Calculated properties

Crystal	System	Method	Remark	log10 γ (reaction probability per gas-phase collision with the surface, no blocking by the layer, 300 °C)
reaction MoCp(CO)2(NO)* → Mo(cyclo[CCHCHCHCH])(CO)2(NO)* + H* on Mo(110) precovered with 1.7 (Cp) per nm²	surface cell area 1.75 nm²	harmonic transition-state theory on rev-vdW-DF2	this method missed its lab check on clean surfaces' barriers; the barrier may be too high, as the path starts above the reactants' lowest state; may be too fast, as any rise to the separated fragments isn't counted	0.0
reaction Ru(EtCp)(dmpd)* → Ru(CH3C(CH)CHC(CH2)CH3)(EtCp)* + H* on Ru(0001) precovered with 10.1 H per nm²	1.59 nm² cell, dmpd: 2,4-dimethylpentadienyl	harmonic transition-state theory on optB88-vdW//rev-vdW-DF2	the same calculation in rev-vdW-DF2 missed its lab check on clean surfaces' barriers; the search may have missed a lower arrangement of the layer; any barrier to entering the layer is left out; may be too fast, as any rise to the separated fragments isn't counted	0.0
surface reaction O2(ad) → 2 O(ad) on Rh(111) with coadsorbed CO (6.0 nm⁻²)	surface cell area 1.01 nm²	harmonic transition-state theory on RPBE//rev-vdW-DF2	any barrier to entering the layer is left out	-0.1